Calculated properties

tetragonal Cs$_2$AuMnBr$_6$ (#139), neutral Au$_\text{i}$ center, supercell of 30 atoms | r²SCAN+rVV10 | total spin moment per cell 13 Bohr magnetons | maximum atom-resolved spin moment 4.320 Bohr magnetons
calcium titanate-type MgAl$_2$O$_4$, Sb$_\text{Mg}$ center, site fraction 1/10 | r²SCAN+D3(BJ)-ATM | substitution energy 9.61 eV
orthorhombic Al$_4$CO$_4$ (#36), S$_\text{C}$ center, site fraction 1/4 | TM (remark: doubtful: it includes the strain energy of another functional's geometry) | substitution energy 2.86 eV
PtBi2Se (R-3m), (11-20) surface, 5.9 Å film | r²SCAN+SOC (remark: doubtful: it includes the strain energy of another functional's geometry) | specific surface energy 0.52 J m⁻²
Ti$_2$ZnN MAX phase | r²SCAN+D3(BJ)-ATM | DOS within ~0.4 eV of E$_F$ 0.495 states/eV per atom
monoclinic Mg$_8$Rh$_2$Au (#12) | r2SCAN | ΔE$_f$ -0.37 eV per atom
orthorhombic Ti$_4$GeN$_2$O (#38) | MACE-MPA-0 (machine-learned potential) | average volume per atom 11.1 Å³/atom
CdGa4O7 (C2/c) | HSE06 | unit-cell parameter a 12.97 Å | length of lattice vector b 9.107 Å | unit-cell edge length c 5.596 Å
triclinic K$_2$SnSeTe (#2), P$_\text{Se}$ center, site fraction 1/6 | r²SCAN+D3(BJ) (remark: doubtful: the moment doesn't fit the electron count, so bands are partly filled on this k-mesh) | calculated widest gap in the density of states around E$_F$ 0.901 eV | calculated energy gap between occupied and unoccupied states 0.000 eV
monoclinic ScBi$_3$Se$_6$ (#11) | PBEsol | CBM effective mass 0.26 m_0
monoclinic NbTe$_4$ (#15), Cd$_\text{Nb}$ center, site fraction 1/6 | PBEsol (remark: doubtful) | substitution energy 2.42 eV
trigonal In$_3$Al$_5$N$_7$P (#156), neutral In$_\text{Al}$ center (site 5 of 5), 48-site supercell, all Δμ = 0 relative to the elemental phases | PET-OMAD-S (machine-learned potential) | E$_{form}$ 2.02 eV
monoclinic Mg$_2$Ac$_4$Ni$_2$O$_{11}$N (#6), closely spaced dopants | BEEF-vdW (remark: doubtful: the moment doesn't fit the electron count, so bands are partly filled on this k-mesh) | calculated widest gap in the density of states around E$_F$ 0.307 eV | calculated energy gap between occupied and unoccupied states 0.000 eV
monoclinic In$_4$HgSeTe$_2$ (#10), neutral V$_\text{Se}$ center, supercell of 32 atoms | r2SCAN | avg. 1NN radial relaxation around the defect (+ outward, − inward) -0.007 Å | maximum host-atom displacement Δr$_{max}$ 0.146 Å
tetragonal GeS$_2$ (#137), Si$_\text{Ge}$ center, site fraction 1/8 | r²SCAN+D3(BJ) | substitution energy -0.97 eV
orthorhombic CdHgZn$_3$Se$_5$ (#44), (100) slab, 6.2 Å thick layer | LDA | electron affinity χ 4.20 eV
Ag$_2$HfCl$_6$, two-dimensional crystal | BEEF-vdW | IP 7.22 eV
tetragonal CoNiCu (#129), (100) slab, 6.2 Å thick layer | r2SCAN | DOS within ~0.2 eV of E$_F$ 0.688 states/eV per atom | spin polarization near E$_F$ -57.93 % | maximum atom-resolved spin moment 2.018 Bohr magnetons
hexagonal Hf$_3$Zr$_3$AuSb$_2$ (#189), (10$\bar{1}$0) slab, 13.3 Å thick layer | PBEsol | specific surface energy 1.86 J m⁻²
trigonal Ta$_3$TiV$_2$C$_6$ (#156), neutral v$_\text{Ta}$ center (site 3 of 3), supercell of 48 atoms | BLYP | DOS within ~0.4 eV of E$_F$ 0.365 states/eV per atom
TaMo6 (R-3), (11-20) surface, 11.8 Å film | PET-OMat-S (machine-learned potential) | specific surface energy 2.98 J m⁻²
monoclinic ScGaO$_3$ (#15), (001) slab, 7.9 Å thick layer | HSE06 | mean nearest-neighbour (NN) spacing 1.838 Å | film thickness (nucleus to nucleus) 6.589 Å | smallest interatomic separation 1.758 Å
Nb5Mo4Al (P4/mmm), neutral H interstitial, 40-atom cell, from the pure elements | PBEsol | E$_{form}$ -0.18 eV
T2-phase Ta$_5$B$_2$Ge | r2SCAN | DOS within ~0.4 eV of E$_F$ 0.311 states/eV per atom